| Compound | Symmetry | System | Method | Remark | Result |
|---|---|---|---|---|---|
| Mg₂PoSe | #122 | - | r2SCAN+rVV10 | - | volume 30.8 Å³ per atom |
| ThRh₂Ge₂ | #139 | (001) surface plane | r2SCAN+rVV10 | - | surface energy 1.70 J/m² |
| ZnSnF6 | Pn-3 | Mn on Zn's site | the study of a defect (r2SCAN, against HSE06's band edges) | - | defect's formation energy in mid-gap, under the growth that favours it -0.19 eV |
| HfO2: polar orthorhombic HfO2 with 1 C, 1 Ti and 1 H added, and 1 Hf removed, in charge state +1, structure 684fce | - | - | Our DFT code (PBEsol) | - | energy from the start -1.72 eV |
| Ba₂ZnO₂Se | #123 | - | DFT (PBE) | - | energy of formation -1.97 eV per atom |
| Na2ZrO3 | C2/m | - | r2SCAN+rVV10 | - | volume 12.3 Å³ per atom |
| CCH\|Si3\|H with 12.5×10¹² electrons per cm² | - | - | VASP (PBE, rigid bands) | - | Stark shift of the gap 10 meV; capacitance-equivalent thickness 2.00 nm |
| Au3VTe4 | P-43m | - | hybrid DFT (HSE06) | - | theoretical least direct gap 1.23 eV |
| RbLiZnO₂ | #12 | - | DFT (r2SCAN) | - | net moment 0.00 μB per atom |
| PdCu₇ | #229 | - | DFT (PBE) | - | volume 12.5 Å³ per atom |
| Ga₃InAs₄ strained by −1% | - | - | VASP (HSE06, coarse mesh) | - | radiative coefficient B 1.06 10⁻¹⁰ cm³/s; log10 of the direct electron Auger coefficient Cn -28.81 cm⁶/s; height of the lowest X or L valley 0.479 eV |
| LaScCu₂ | #123 | (001) surface plane | DFT (r2SCAN) | - | surface energy 1.32 J/m² |
| zinc-blende AlP | F-43m | - | DFT (r2SCAN) | - | volume 20.6 Å³ per atom |
| LaErAl₄ | #191 | - | DFT (r2SCAN) | - | energy of formation -0.53 eV per atom |
| Cu3SnS4 | I-42m | - | DFT (r2SCAN) | - | volume 19.2 Å³ per atom |
| RbLaBe₄N₄ | #125 | - | DFT (r2SCAN) | - | density 3.99 g/cm³; energy above competing phases -30 meV/atom; cohesive energy 5.06 eV/atom |
| NaVO₂(OH)₂ | #60 | - | DFT (r2SCAN) | - | net moment 0.00 μB per atom |
| SrPb₂O₂Cl₂ | #12 | (001) surface plane | HSE06, with the vacuum from r2SCAN+rVV10 | - | ionisation energy by HSE06 6.40 eV; electron affinity by HSE06 at the most stable face 3.08 eV |
| CsHS (cesium hydrogen sulfide) | #87 | - | hybrid DFT (HSE06) | - | theoretical band gap 4.56 eV |
| LiSiBO₄ | #20 | - | DFT (r2SCAN) | - | energy of formation -2.77 eV per atom |
| WSe₂ doped to 10^20.6 cm⁻³ with tantalum and grown at 1000 °C with the anion chemical potential a fraction 0.75 of the way from the anion-poor to the anion-rich limit | - | - | Our DFT code (r2SCAN) | an upper limit | log10 of the compensating charge per cm³ 12 |
| Sr₂IrAu | #225 | (111) surface plane | DFT (PBE) | - | surface energy 0.66 J/m² |
| RbMgF₃ (rubidium magnesium trifluoride) | #194 | - | DFT (r2SCAN) | - | net moment 0.00 μB per atom |
| Si: the Si(001) surface with 1 As, 1 P and 3 H added, structure ba3d0b | - | - | Our DFT code (PBEsol) | - | energy from the start 0.00 eV |